Calculated properties

G0W0+BSE predicts that O2 S1 Sc2 [#164] (-4.5% uniaxial strain along [0001], other dimensions held) has an E_b (lowest direct exciton) of 0.288 eV and a refractive index n at 589 nm with electron-hole interaction of 2.381.
PBEsol+SOC gives Ta2CrTiMn2 [C2/m] a total magnetic moment per atom of 0.2 Bohr magnetons per atom.
PBEsol gives Al1 Li2 O4 Y1 [#121] a directional harmonic mean hole mass ⟨1/m_h*⟩⁻¹ of 2.167 m_0, a G_H of 50.54 GPa, a VRH Young's modulus of 132.2 GPa, a C11 of 307.8 GPa and a C12 of 82.08 GPa.
LDA gives InGa3As4 [Pmm2] (-1% biaxial strain in the (010) plane) an energy difference ΔE with respect to the unstrained lattice of 2.130 meV/atom and an avg. in-plane stress (+ = tension) of -1.472 GPa.
r2SCAN predicts that YAgCuIn [F-43m] (on the lattice of ScAgCuIn) has an electron-phonon resistivity at 300 K of 14 micro-ohm cm.
PBEsol+DMFT gives Au1 B4 Ba2 Pt2 Rh1 [#21] a largest long-lived d-shell local moment in the paramagnetic state of 0.060 μ_B, a largest unscreened (instantaneous) d-shell local moment of 1.238 μ_B and an effective mass enhancement of 1.010.
DD-r2SCANH gives K2 Nb1 O6 Ta1 [#160] a calculated direct band gap of 3.817 eV.
PET-OMat-S (machine-learned potential) predicts that Ag1 Te2 Y1 [#19] has a mean atomic volume of 30 A^3/atom.
PBEsol predicts that Al3 Ta1 W2 [#65] has a frequency of the lowest Γ-point optical mode (negative values denote imaginary frequencies) of 82.65 cm-1.
r2SCAN+SOC predicts that Au1 Cu1 Mg1 Ti1 [#216] has an E_form of -0.3 eV per atom.
HSE06 gives NiCuAl [Imm2] an E_form of -0.4 eV per atom.
PET-OMAD-S (machine-learned potential) predicts that CuAl6Ge2 [P-62m] has a frequency of the lowest Γ-point optical mode (negative values denote imaginary frequencies) of 52.22 cm-1.
r2SCAN gives Ag1 Ba2 O4 Y1 [#123] a mean atomic volume of 20 A^3/atom.
HSE06 gives Hf1 Ir1 Sn1 [#216] (remark: doubtful: it includes the strain energy of another functional's geometry) an E_form of -0.9 eV per atom.
PET-MAD-S 1.6 (machine-learned potential) predicts that As1 In2 Sb1 [#12] has a mean atomic volume of 26 A^3/atom.
HISS gives In2SnSe5 [P1] a conduction-band effective mass of 0.23 m_0.
r2SCAN predicts that Ag1 Al2 Zr1 [#123] has an E_form of -0.4 eV per atom.
HISS+SOC predicts that In1 Ru3 Ti2 [#123] has a mean atomic volume of 15 A^3/atom.
PBEsol predicts that hcp Sn [#194] (remark: doubtful) has an average v_F of 12.78 10⁵ m/s.
GW (G0W0 from HSE06) gives Al2 Ba1 S4 [#97] a calculated VBM–CBM gap of 5.5 eV. In the lab, Al2 Ba1 S4 (cubic, Pa-3) shows a band gap of 4.1 eV.
HSE06 predicts that Cu2In [Fd-3m] (remark: doubtful: it includes the strain energy of another functional's geometry) has an E_form of 0.0 eV per atom. As measured, Cu2In (η, P63/mmc) has a formation enthalpy of -24 kJ/mol.
SevenNet-0 (machine-learned potential) predicts that Cu3 Si2 Sr1 [#191] has a mean atomic volume of 16 A^3/atom.
HSE06 predicts that β-cristobalite SiO2 [#122] (+2% uniaxial strain along [110]) has a calculated VBM–CBM gap of 7.6 eV. Experimentally, unstrained SiO2 (amorphous, fused silica) has a band gap of 8.9 eV.
r2SCAN gives Cu2 Mg1 Sc1 [#225] (+2% biaxial strain in the (111) plane, other dimensions held) a calculated VBM–CBM gap of 0.0 eV.
PBEsol predicts that ZrGa2-type TiAl2 (+6.75% shear strain between [100] and [001]) (remark: without LO-TO splitting) has a top zone-centre optical mode of 395 cm-1.
GW (G0W0 from HSE06) gives Au1 Ca1 P1 Sr1 [#216] a calculated direct band gap of 1.041 eV.
optPBE-vdW gives Pb4Sn2SeSTe4 [C2] an E_form of -0.4 eV per atom.
HSE06 predicts that Al2Sc3N5 [C2/m] has a mean atomic volume of 10 A^3/atom.
PET-OMAD-S (machine-learned potential) gives C2 Ge1 Si5 [#38] an E_form of 0.3 eV per atom.
mBJ gives Ga2 N4 Sn1 Zn1 [#82] a calculated VBM–CBM gap of 1.8 eV.
r2SCAN gives Cd2 Hg1 S2 Te1 [#44] (+3% biaxial strain in the (010) plane) a frequency of the lowest Γ-point optical mode (negative values denote imaginary frequencies) of 27.36 cm-1.
SevenNet-l3i5+D3(BJ) (machine-learned potential) gives In2 N4 Sc1 Y1 [#99] (-1% biaxial strain in the (001) plane) a frequency of the lowest Γ-point optical mode (negative values denote imaginary frequencies) of 104.4 cm-1.